Q: What does r2SCAN give for Y2TiIr3Ge4 (P-4m2)?
A: The calculated band-gap energy is 0.00 eV.

Q: What does r2SCAN give for La1 Pt3 S4 (#223)?
A: The calculated band-gap energy is 0.00 eV.

Task: estimate the r2SCAN result for P1 Pt5 Zn1 (#123).
Answer: calculated band-gap energy 0.00 eV

Q: What does r2SCAN+rVV10 give for Ba1 Ca1 Cl6 Mg1 (#163)?
A: The calculated band-gap energy is 6.19 eV.

Task: estimate the HSE06 result for Ba3 P2 Pd2 (#71).
Answer: calculated band-gap energy 0.00 eV

Task: estimate the HSE06 result for S2 Se1 Tl1 (#1).
Answer: calculated band-gap energy 1.32 eV

Task: estimate the r2SCAN result for Y2RuGe2 (P4/mbm).
Answer: calculated band-gap energy 0.00 eV

Task: estimate the HSE06 result for MnZr(AsO4)2 (I-4m2).
Answer: calculated band-gap energy 4.28 eV